Calculated properties

crystal, system, theory, remark, result
aminated (001) facet of monoclinic HfO2 with bridge sites occupied by NH2 at 3.8 groups/nm² and OH at 3.8 groups/nm², "reaction O-H* + SiMe3(NMe2) → O-SiMe3* + HNMe2 (SiMe3(NMe2) = (dimethylamino)trimethylsilane), 1.06 nm² slab cell, gas phase at 10 Pa", transition-state theory on r2SCAN+rVV10, "this method missed its lab check on sticking probabilities; an approximate top, which may be no true saddle; the slab has a lower form; with estimated vibrations", "log₁₀ of the Arrhenius prefactor for the surface reaction starting from the adsorbed state, in s⁻¹, at 250 °C 10.1; log10(k/s⁻¹) from the adsorbed state at 250 °C -8.8"
clean Cu(111) surface, "reaction Ru(tmm)(CO)3 → Ru(tmm)(CO)2* + CO* (Ru(tmm)(CO)3 = tricarbonyl(trimethylenemethane)ruthenium) at a full inhibitor layer of aniline (bound by aniline → C6H6N* + ½ H2; 5.4 per nm²), less one molecule per cell,, 1.48 nm² slab cell, gas phase at 10 Pa", transition-state theory on r2SCAN+rVV10, "not checked against measurements; a surface atom is drawn up, over an unknown barrier; from a constrained structure, not a true saddle; with estimated vibrations", "log₁₀ of the Arrhenius prefactor for the surface reaction starting from the adsorbed state, in s⁻¹, at 250 °C 12.6; log10(k/s⁻¹) from the adsorbed state at 250 °C -19.7"
bare TiN(100) surface, "reaction MoO2Cl2 → MoO2Cl* + Cl* at a full inhibitor layer of 1,2-ethanedithiol (bound by ethanedithiol → C2H5S2* + ½ H2; 3.4 per nm²), 1.78 nm² slab cell, gas phase at 10 Pa", transition-state theory on r2SCAN+rVV10, "not checked against measurements; from a constrained structure, not a true saddle; the inhibitors move aside, over an unknown barrier; the reference layer relaxed to a lower form; with estimated vibrations", "log₁₀ of the Arrhenius prefactor for the surface reaction starting from the adsorbed state, in s⁻¹, at 400 °C 13.2; log10(k/s⁻¹) from the adsorbed state at 400 °C 7.2"
bare Ru(0001), "reaction [CH3O3S]* + HfCl4 → Cl* + [CH3O3S]HfCl3* at a full inhibitor layer of methanesulfonic acid (bound by MeSO3H → CH3SO3* + ½ H2; 5.7 per nm²), less one molecule per cell,, 1.57 nm² cell, gas at 10 Pa", transition-state theory on r2SCAN+rVV10, "not checked against measurements; from a constrained structure, not a true saddle; the top may be a constrained point on the way into the layer; with estimated vibrations", "log₁₀ of the Arrhenius prefactor for the surface reaction starting from the adsorbed state, in s⁻¹, at 250 °C 13.2"